DFT results

formula	symmetry	case	method	direction-averaged surface stress (tensile positive) [N/m]
HgCdO2 (11-20) surface	R-3m	outermost layer HgCdO2, subsurface HgCdO2	DFT-r2SCAN	0.4
Nb3Si	I-4	(110) surface, ending in Nb over Nb and Nb	DFT-r2SCAN	0.6
BaIrIn2	Cmcm	(010) surface, ending in Ba over 2 In	DFT-r2SCAN	0.7
LuCuAs2 (001) surface	P4/nmm	outermost layer a half layer of As, subsurface Lu	DFT-r2SCAN	0.1
VRhAs (001) surface	Pnma	outermost layer V, subsurface As	DFT-r2SCAN	0.9
La2Y3Ni2 (20-1) surface	C2/m	outermost layer La, subsurface Y	DFT-r2SCAN	0.1
RuSi (ruthenium monosilicide)	C2/m	(001) face, outermost layer Si, subsurface Ru	DFT-r2SCAN	2.6
chalcopyrite copper gallium diselenide (110) surface	-	outermost layer CuGaSe2, subsurface CuGaSe2	DFT-r2SCAN	0.6
MoPt3Si4	Pnma	(100) surface, ending in 0.5 Pt (out of MoPt3) over 0.5 Si (out of 2 Si), 1.5 Si (out of 2 Si), MoPt2.5 (out of MoPt3) and 2 Si	DFT-r2SCAN	1.4
Cu2MgSiSe4 (010) surface	Pmn21	outermost layer 2 Se, subsurface 2 Cu	DFT-r2SCAN	0.3
ErRuSi (101) surface	Pnma	outermost layer Er, subsurface ErSi	DFT-r2SCAN	1.8
CaHg2	P6/mmm	(10-11) surface, ending in Hg over Ca	DFT-r2SCAN	0.4
delafossite palladium cobaltate (01-12) surface	R-3m	outermost layer O, subsurface CoPd	r2SCAN+U	1.1
Sr3CaIr2O9 (100) surface	P21/c	outermost layer a half layer of Ca, subsurface O and Sr	DFT-r2SCAN	0.9
NaAgF4 (100) surface	I4/mcm	outermost layer 2 F, subsurface NaAg	DFT-r2SCAN	0.2
Hg5Te4Se (11-20) surface	R3m	outermost layer Hg5Te4Se, subsurface Hg5Te4Se	r2SCAN+rVV10	0.3